isolated neutral Sc–Rb atom pair, lowest potential curve found, separated-atom asymptote set to zero | scalar-relativistic PBE0 (remark: not checked against measurements) | interatomic potential energy U(r) at r = 0.6 Å 790.9 eV | interatomic potential energy U(r) at r = 0.7 Å 494.8 eV | interatomic potential energy U(r) at r = 0.8 Å 318.6 eV | interatomic potential energy U(r) at r = 0.9 Å 207.4 eV | interatomic potential energy U(r) at r = 1 Å 136.9 eV | interatomic potential energy U(r) at r = 1.1 Å 93.17 eV
adsorbate-free W(110), Ru atom (in C8H8O2Ru; bonded to 6 C, and to 2 W of the surface) of reacted tricarbonyl(1,3-cyclohexadiene)ruthenium (split into C8H8O2Ru (on W) and CO (on W)), adsorption density 0.88 nm⁻² | r²SCAN on r²SCAN+rVV10 geometries (remark: other products may be lower) | Bader atomic charge q(Ru) in the electronic ground state 0.35 e | final-state partial charge on Ru from Bader analysis, including the charge of the core hole 0.00 e | increase in the adsorbate's Bader electron population with the core hole (an overestimate of the charge transfer) 1.01
adlayer of Cp on Si-terminated hexagonal MoSi2(10-11), lateral cell area: 1.07 nm² | rev-vdW-DF2 | Φ(θ = 3.7 nm⁻²) 4.11 eV | mean Bader charge per adsorbate at 3.7 per nm² -1.09 e | Φ(θ = 5.6 nm⁻²) 3.63 eV | mean Bader charge per adsorbate at 5.6 per nm² -0.78 e
surface reaction SiF2CH3(ads) → SiFCH3(ads) + F(ads) on C49-TiSi2(021) with Si termination (lattice parameters a < c < b) | optB88-vdW//rev-vdW-DF2 (remark: not checked against measurements) | reaction energy relative to isolated adsorbed species, without coadsorbate interactions 0.21 eV
gaseous Co(NMe2), name: (dimethylamido)cobalt | ωB97M-V//ωB97X-D3(BJ) (remark: not checked against measurements) | vertical photodetachment energy of the anion 1.34 eV
P-for-Ni substitution at the Σ5 (210)[001] symmetric tilt grain boundary in NiAl of CsCl type, replacing nickel 2.7 Å from the grain-boundary plane, one solute atom for every 0.73 nm² | DFT (r2SCAN) (remark: not checked against measurements) | energy change on moving the solute from a substitutional site in bulk NiAl to the segregation site -0.65 eV
Ga-Zn-O in the amorphous phase (Ga:Zn at. ratio 5:1), O atom (bonded to 3 Ga; 3.31 Å from the defect) at interstitial H (charge -1; as a hydroxyl; nearest metals Ga at 2.4 Å, Ga at 2.4 Å, Zn at 2.9 Å, Ga at 2.9 Å and Ga at 3.3 Å) | DFT (r2SCAN) (remark: such values missed their lab check; a learned potential made the glass; metals trap two of the electrons, and in HSE06 such forms are almost never as stable as charge +1) | C_Q(¹⁷O) 6.53 MHz | asymmetry parameter of the nuclear quadrupole interaction 0.17
bare (111) surface of cubic bixbyite In2O3, etch step F2(g) → F (on 1 In and 1 O) + F (on 2 In) (F2 breaking its F-F bond), 1.78 nm² slab model | HSE06-D3(BJ)//r²SCAN+rVV10 | computed E_gap (thin slab, incl. surface states, before reaction) 2.35 eV | highest occupied level of the slab relative to the vacuum level before reaction -7.22 eV | slab LUMO energy vs. vacuum before the reaction step -4.87 eV | computed post-reaction thin-slab bandgap (products adsorbed, surface states included) 2.37 eV